A Ga atom (neighbours O at 1.82, 1.89, 1.95, 2.04 and 2.04 Å; nearest metal Ga at 3.11 Å; 2.0 Å from the defect) at an O vacancy (charge +2; the missing O was bonded to 3 Ga; nearest metals Ga at 1.7 Å, Ga at 2.0 Å, Ga at 2.0 Å, Ga at 3.0 Å and Ga at 3.5 Å) in am-Ga2O3 was studied in LAK ΔSCF on r2SCAN geometries (remark: not checked against measurements; a learned potential made the glass; includes a lasting rearrangement of the glass; without the cell's charged background, about 0.2 eV higher per unit of positive charge), where its Ga 2p binding energy relative to the average for gallium in the defect-free film equals 0.22 eV.

Within RPBE//rev-vdW-DF2, the dissociation of adsorbed Ni(CH3NC(CH3)NCH2) into adsorbed Ni and adsorbed CH3NC(CH3)NCH2 on Al/Ni-terminated NiAl(110) is found to have an activation barrier relative to the adsorbed reactant of 0.87 eV.

wurtzite-structure AlN containing 33.3 at.% zinc and 16.7 at.% tantalum relative to total cations (stress-free, one quasi-random Al24Zn16Ta8N48 cell, uniform polarization reversal through the layered hexagonal structure) was studied in GGA-PBEsol (remark: not checked against measurements), where its switching barrier Eb equals 103.6 meV per formula unit, its energy of the switched state referenced to the as-built state, dopants staying on the same sites equals -13.3 meV per formula unit and its Ps along c (ΔP/2) equals 117.2 μC cm⁻².

the gas-phase protolysis Mo(CH2CHCH2)Cp(CO)2 + HCOOH → Mo(CH2CHCH2)(HCOO)(CO)2 + CpH was studied in ωB97X-D3(BJ), where its internuclear separation of the reacting Mo–C bond in the first reactant equals 2.29 angstrom, its Mayer's bond order for the reacting molybdenum-carbon bond in the first-listed reactant equals 1.94, its q(Mo) (Hirshfeld, reactant 1) equals 0.38 e, its length of the hydrogen–oxygen bond that reacts in the second reactant equals 0.97 angstrom and its BO_Mayer(H–O) of the reacting bond in reactant 2 equals 0.95.

the gas-phase reaction RuO4 + Si(OOH)(OSiH3)3 → RuO3(OOSi(OSiH3)3)(OH) (second reactant: a molecular model of a hydroperoxide; surface modeled: silica) was studied in transition-state theory with Eckart tunneling on PBE0-D3(BJ)//ωB97X-D3(BJ) (remark: not checked against measurements), where its log10 of the bimolecular rate constant in cm³/(molecule·s) at 100 °C (high-pressure limit) equals -27.7, its log10 of the bimolecular rate constant in cm³/(molecule·s) at 200 °C (high-pressure limit) equals -25.2, its log10 of the bimolecular rate constant in cm³/(molecule·s) at 300 °C (high-pressure limit) equals -23.5 and its log10 of the bimolecular rate constant in cm³/(molecule·s) at 400 °C (high-pressure limit) equals -22.3.

H on N's site in β-Si3N4 [P63/m] (on the 2c site with 3 Si neighbours at a mean 1.73 Å, in the growth that favours it most, with chemical potentials relative to the elements of -0.71 eV for H and -2.23 eV for N) was studied in r2SCAN with HSE06 band edges (remark: not checked against measurements), where its E_form at the VBM (q = +2) equals -0.26 eV, its E_form at the VBM (q = +1) equals 2.00 eV, its E_form at the VBM (q = 0) equals 3.95 eV, its E_form at the VBM (q = -1) equals 8.57 eV, its E_form at the VBM (q = -2) equals 12.87 eV and its defect formation energy E^f for a mid-gap Fermi level equals 3.95 eV.

Within r2SCAN-D4//ωB97X-D3(BJ), the gas-phase ion-pair formation e⁻ + ReMe4 → ReMe3⁺ + CH3⁻ + e⁻ (remark: not checked against measurements) is found to have a minimum energy thermochemically required for the reaction at 0 K of 9.04 eV.

the gas-phase reaction Cr(thd)3 → Cr(thd)2 + thd (thd: 2,2,6,6-tetramethyl-3,5-heptanedionato) was studied in a collision-limit estimate on ωB97M(2)//PBE0-D3(BJ) (remark: not checked against measurements), where its common logarithm of an upper bound on the high-pressure-limit rate constant in s⁻¹ at 200 °C equals -17.9, its common logarithm of an upper bound on the high-pressure-limit rate constant in s⁻¹ at 300 °C equals -10.9 and its common logarithm of an upper bound on the high-pressure-limit rate constant in s⁻¹ at 400 °C equals -5.9.

an antiparallel bilayer of CdBr2 on InSe in AbbA CbA stacking (sites lettered from the bottom, anions in capitals, strained to a common lattice) was studied in optB86b-vdW (remark: not checked against measurements), where its electrostatic potential step Δφ across the slab (vacuum above minus below) equals 75.3 mV, its rigid-layer shear (C) mode frequency equals 13.6 cm⁻¹ and its LB mode frequency (rigid-layer approximation) equals 24.1 cm⁻¹.

Within ωB97M-V//ωB97X-D3(BJ), the gas-phase dissociative ionization e⁻ + SeMe(SH) → SeMe⁺ + SH + 2 e⁻ (remark: not checked against measurements) is found to have a minimum energy thermochemically required for the reaction at 0 K of 11.21 eV.

A surface W atom (bonded to 10 W, and to Cl of the adsorbate; level with the adsorbate-free surface's top heavy atom; one of 4 alike) beside reacted BCl3 (split into BCl (on W) and 2 × Cl (on W)) on bare W(110) (coverage 0.88 per nm²) was studied in PBEsol ΔSCF on r2SCAN+rVV10 geometries (remark: its lab check passed, but had no case like this; other products may be lower), where its W 4f7/2 BE (vs. EF, one-point calibration to experiment) equals 31.24 eV and its W 4f7/2 BE shift from the substrate signal equals -0.16 eV.

gaseous TiF(NH3) (name: amminefluorotitanium) was studied in CCSD(T)//ωB97X-D3(BJ) (remark: not checked against measurements; a ground state's spin is unsure), where its first vertical ionization energy equals 5.82 eV and its ionization energy (adiabatic) equals 5.70 eV.

Within RPBE//rev-vdW-DF2, the reaction MoCp(CO)2(NO)* → MoCp(CO)2* + NO* on Mo(110) precovered with 11.4 H per nm² (1.75 nm² cell) (remark: only an estimate, as no saddle converged) is found to have an apparent activation energy relative to the gas-phase reactant of -1.89 eV and an ETS(covered) − ETS(clean), both relative to the gas phase of 1.06 eV.

the ligand-exchange equilibrium [Ge(H3SiO4)(OH)3] + H4SiO4 ⇌ [Ge(H3SiO4)2(OH)2] + H2O in water (ligand, in any protonation state: silicate) was studied in LC-ωPBE-D3(BJ)/SMD//B3LYP-D4 with no outer waters (remark: not checked against measurements, and ωB97M-V/SMD's mean absolute error on binding constants is 8.1 log units), where its logarithmic equilibrium constant log K at 25 °C equals 0.1.

S substituting for Ru at the Σ9 (221)[1-10] symmetric tilt grain boundary in CsCl-type RuAl (1.25 solute atoms per nm²) was studied in GGA-PBEsol (remark: not checked against measurements), where its most-stable-site segregation energy, bulk RuAl same-site reference, negative when bound equals -1.75 eV.

Within transition-state theory on r2SCAN+rVV10 (no better than guessing on published processes), the initial uptake of MoO2Cl2 after the inhibitor 3-hexyne (100 Pa; a layer with a one-molecule gap in each cell wherever it stays) on bare Cu(111) versus amorphous HfO2 with 6.7 OH per nm² (precursor at 10 Pa) (remark: this method missed its lab check on sticking probabilities; first steps on ideal surfaces, not a film's selectivity; one patch of a glass that a learned potential made; this approach missed its lab check on selectivity; uptake on Cu(111) is rough) is found to have a log10 of the ratio of the uptake rate on Cu(111) to that on HfO2 at 250 °C of 0.0.